Computed values

| compound | symmetry | method | bulk modulus B_0 [GPa] |
|---|---|---|---|
| Al4BNP4 | R3m | MACE-MPA-0 (machine-learned potential) | 101 |
| Nb4B2GeSe | P-6m2 | MACE-MPA-0 (machine-learned potential) | 148 |
| Co2Si | Fm-3m | DFT (PBEsol) | 205 |
| KInF3 | R3 | PET-MAD-S 1.6+D3(BJ) (machine-learned potential) | 31 |